Computed values

vacancy-compensated Ca-doped Hf0.5Zr0.5O2 (monoclinic, P21/c) with 3.12% Ca on cation sites and 1.56% vacancies on O sites, lattice-matched to the polar phase's (111) plane under +2% biaxial strain, own minimum-energy orientation, cation disorder from a single Zr16Hf15CaO63 SQS
functional: r2SCAN+rVV10
ECN(O): 3.4
average bond length lav of O: 2.130 Å

a-SiO2 (4.1 OH/nm²), reaction [C2H3O2]* + Ta(NMe2)5 → NMe2* + [C2H3O2]Ta(NMe2)4 (Ta(NMe2)5 = pentakis(dimethylamido)tantalum) at a full inhibitor layer of acetic acid (bound by AcOH + OH* → C2H3O2* + H2O; 3.4 per nm²), less one molecule per cell,, 1.45 nm² surface unit cell, gas-phase pressure of 10 Pa
functional: transition-state theory on optB88-vdW//r2SCAN+rVV10
remark: not checked against measurements; an unconfirmed saddle; one patch of a glass that a learned potential made; the slab has a lower form; with estimated vibrations
log10 of the rate constant from the adsorbed state in s⁻¹ at 250 °C: -0.4

gas-phase adduct of WOF4 with CH3OH preceding protonolysis to WO(CH3O)F3 and HF, spin multiplicity 1
functional: ωB97M-V//ωB97X-D3(BJ)
remark: not checked against measurements
H − H(separated reactants) at 298 K: -88.5 kJ/mol

NaPt3O4 (space group Pm-3n, no. 223), geometry optimized at the r²SCAN level
functional: PBEsol + Boltzmann transport with a constant mean free path
remark: the same calculation in r2SCAN missed its lab check
ordinary Hall effect (OHE) coefficient at 295 K (weak field, negative for electrons): -0.698 ×10⁻¹⁰ m³/C